Within r²SCAN with spin–orbit coupling, holes in Hf2N2S (P-3m1) is found to have a highest power factor over relaxation time (300 K) of 2.8 ×10¹⁰ W/(m K² s), a highest power factor over relaxation time (600 K) of 8.5 ×10¹⁰ W/(m K² s) and a highest power factor over relaxation time (900 K) of 18 ×10¹⁰ W/(m K² s).